We ran PET-OMat-S (machine-learned potential) on a (100) slab of La6AgGa intermetallic [I4/mmm] (film thickness 10.6 Å) and found that its surface energy per unit area is 0.6 J/m².
When a (110) slab of gold tin antimonide (AuSnSb2) [I-42d] (film thickness 4.5 Å) is calculated with r²SCAN, the surface energy per unit area is 0.5 J/m².
We ran AM05 on a Ga2In2STe3(11-20) slab [R3m] (film thickness 8.3 Å) (remark: doubtful: it includes the strain energy of another functional's geometry) and found that its surface energy per unit area is 0.2 J/m².
We ran HSE on a (001) slab of Y3Fe4Ga4 intermetallic [I-43m] (film thickness 3.6 Å) (remark: doubtful: it includes the strain energy of another functional's geometry) and found that its surface energy per unit area is 1.3 J/m².
When the (110) surface of Au4Al3 [I4/mmm] (12.2 Å film) is calculated with r²SCAN+SOC, the surface energy per unit area is 0.7 J/m².
We ran WC on the (0001) surface of Nb4W3 [R-3m] (6.5 Å film) (remark: doubtful: it includes the strain energy of another functional's geometry) and found that its surface energy per unit area is 3.8 J/m².
When a (100) slab of yttrium platinum sulfide (Y5PtS4) [I4/mmm] (film thickness 7.8 Å) is calculated with HSEsol (remark: doubtful: it includes the strain energy of another functional's geometry), the surface energy per unit area is 1.3 J/m².
We ran MACE-MPA-0 (machine-learned potential) on a HgTl2GeTe4(100) slab [I-42m] (film thickness 12.5 Å) and found that its surface energy per unit area is 0.1 J/m².
We ran GGA-PBEsol on a (10-10) slab of Ti2Al intermetallic [P-62m] (film thickness 17.3 Å) and found that its surface energy per unit area is 1.9 J/m².
We ran HSE on a (010) slab of cesium zinc indium phosphide (CsZnInP2) [C2/m] (film thickness 8.3 Å) and found that its surface energy per unit area is 0.5 J/m².
When a (100) slab of BaCaPt intermetallic [P4/nmm] (film thickness 9.4 Å) is calculated with GGA-PBEsol, the surface energy per unit area is 0.5 J/m².
When a (001) slab of Au5Ag2In3 intermetallic [C2/c] (film thickness 5.2 Å) is calculated with SOGGA (remark: doubtful: it includes the strain energy of another functional's geometry), the surface energy per unit area is 0.9 J/m².